DFT results

lonsdaleite-type tin by PBEsol -> min. optical phonon freq. at Γ (imag. as negative) 24.67 1/cm
Mg4As2O9 (P-3c1), -2.4% biaxial strain in the (0001) plane by PBE -> energy difference ΔE with respect to the unstrained lattice 14.00 meV/atom, average in-plane stress (σ_xx + σ_yy)/2 (tensile > 0) -9.507 GPa